{"compound": "SiH3 on the bare p(2×2)-reconstructed Ge(100) surface with buckled dimers", "system": "non-dissociative adsorption, θ = 0.78 nm⁻²", "method": "r2SCAN+rVV10", "shortest interfacial Si-Ge bond, adsorbate Si to substrate Ge [Å]": 2.38, "largest adsorption-induced change in Si-H bond length [Å]": 0.005}